Computed values

According to PBEsol, a monoclinic InHg2CuSe4(010) slab (Cm) (slab thickness = 10.5 Å) has an E_vac − E_CBM of 4.6 eV.

At the r²SCAN+D4 level, a nanosheet of rhombohedral LaH2Cl (R-3m) (1L) shows an E_vac − E_CBM of 3.9 eV.

According to PBEsol, a monoclinic VTiO4(010) slab (P21/m) (slab thickness = 9.2 Å) has an E_vac − E_CBM of 4.7 eV.

According to HSE06, an orthorhombic WLa2N4(001) slab (Fddd) (slab thickness = 13.1 Å) has an E_vac − E_CBM of 3.4 eV.

At the r2SCAN level, a rhombohedral HfTeH2(11-20) slab (R3m) (slab thickness = 8.9 Å) shows an E_vac − E_CBM of 3.9 eV.

At the r2SCAN level, a rhombohedral AlZnAsS(11-20) slab (R3m) (slab thickness = 9.8 Å) shows an E_vac − E_CBM of 3.8 eV.

According to EV93, a tetragonal ordered Ba0.25Ca0.75Se(110) slab (P4/mmm) (slab thickness = 12.2 Å) has an E_vac − E_CBM of 1.6 eV.

According to HISS, a tetragonal TlHBr2(100) slab (I4/mcm) (slab thickness = 3.7 Å) has an E_vac − E_CBM of 3.0 eV.

At the mBEEF level, a nanosheet of triclinic HgTeCl (P-1) (4-layer) shows an E_vac − E_CBM of 4.8 eV.

According to r²SCAN+D4, the (001) surface of LiGaSi2O6 (C2/c) (5.0 Å film) has an E_vac − E_CBM of 3.9 eV.

At the HSE06 level, a neutral Br vacancy (next to 1 Cd and 2 V) in a sheet of V2CdBr6 (27-atom cell) (remark: not the ground state; doubtful) shows an E_vac − E_CBM of 6.0 eV.

At the HSEsol level, S substituting for I in a sheet of Ca2MnI6 (1 in 24) shows an E_vac − E_CBM of 5.7 eV.

According to HSE06, the (100) surface of CuAsSe (Pnma) (17.4 Å film) (remark: doubtful) has an E_vac − E_CBM of 4.5 eV.

According to SCAN+rVV10, the (100) surface of FrNa2AsS4 (I-42m) (3.6 Å film) has an E_vac − E_CBM of 3.1 eV.

At the LDA level, the (110) surface of BaCaCdPAs (Cmc21) (12.7 Å film) shows an E_vac − E_CBM of 2.4 eV.

At the r2SCAN level, a rhombohedral HgCs4P2(11-20) slab (R-3m) (slab thickness = 12.2 Å) shows an E_vac − E_CBM of 1.4 eV.

At the PBEsol level, the (10-10) surface of In3P2As (P63mc) (3.6 Å film) shows an E_vac − E_CBM of 3.6 eV.

At the LDA level, an orthorhombic ordered In0.8Ga0.2As0.4Sb0.6(100) slab (Imm2) (slab thickness = 8.9 Å) shows an E_vac − E_CBM of 4.2 eV.

According to r²SCAN+SOC, a rhombohedral LuCsTe2(11-20) slab (R-3m) (slab thickness = 8.8 Å) has an E_vac − E_CBM of 2.3 eV.

According to PBEsol+D3(BJ), a slab cut parallel to the (010) plane of HCdOF (roughly 11 angstroms thick, using the ordered phase's crystallographic axes, outermost fluorine atoms replaced by chlorine) has an E_vac − E_CBM of 5.3 eV.

At the LDA level, the (010) surface of BaN6 (P21/m) (4.3 Å film) shows an E_vac − E_CBM of 2.4 eV.

At the HSE06 level, a slab cut parallel to the (11-20) plane of PbTe (lead monotelluride) (roughly 11 Å in thickness, outermost Pb sites occupied by Ge) shows an E_vac − E_CBM of 4.4 eV.

At the MS0 level, a nanosheet of tetragonal ordered YOBr0.5I0.5 (P4mm) (1L) (remark: doubtful) shows an E_vac − E_CBM of 2.4 eV.

According to PBEsol, an orthorhombic ordered In0.8Ga0.2P0.8As0.2(100) slab (Imm2) (slab thickness = 8.2 Å) has an E_vac − E_CBM of 4.0 eV.

According to r2SCAN, a P-on-Si substitution in a sheet of SiC (carborundum) (dopant: P, 6.25%) has an E_vac − E_CBM of 2.6 eV.

At the EV93 level, the (100) surface of FeAsSe (P21/c) (10.7 Å film) shows an E_vac − E_CBM of 4.3 eV.

At the r2SCAN level, a hexagonal ordered Sn0.5Ge0.5(0001) slab (P63/mmc) (d_slab = 14.1 Å, hydrogen termination) shows an E_vac − E_CBM of 4.4 eV.

According to HSE06+D3, a nanosheet of orthorhombic ScSCl (Pmmn) (1L) has an E_vac − E_CBM of 4.2 eV.

At the BEEF-vdW level, an orthorhombic InSc2N3(010) slab (Pmmn) (slab thickness = 9.1 Å) shows an E_vac − E_CBM of 3.0 eV.

According to r²SCAN+rVV10, a nanosheet of PdGeSe4 has an E_vac − E_CBM of 5.3 eV.

According to rev-vdW-DF2, a nanosheet of monoclinic PtSn2HfSe8 (Cm) (2-layer) has an E_vac − E_CBM of 5.3 eV.

According to LDA, a tetragonal ordered CdSn0.5Ge0.5As2(100) slab (I-42m) (slab thickness = 11.8 Å) has an E_vac − E_CBM of 4.7 eV.